Simulation summary

Crystal & Symmetry & Method & CIELAB lightness L* & CIELAB a* & b* value & CIELAB chroma \\
\hline
CaRhBi$_{2}$ & P4/nmm & r²SCAN+rVV10 & 84 & -3 & 15 & 15 \\